Simulation summary

| Crystal | Symmetry | Case | Method | Remark | Isotropic ¹³C hyperfine coupling a [MHz] | Axial ¹³C hyperfine coupling b (A∥ = a + 2b) [MHz] |
|---|---|---|---|---|---|---|
| 3C-silicon carbide | F-43m | (N_C + V_Si) complex, 3C polytype, charge 0, spin 3/2, about C3v symmetry, nucleus: C with 4 Si at 1.88 to 1.90 Å, 2.91 Å from the atom with the most spin, mean of 6 alike | r2SCAN on HSE06 geometries | a state with opposed spins is lower; not HSE06's ground state; in a test radical the isotropic part was over 25% off the all-electron value | 6.93 | 1.61 |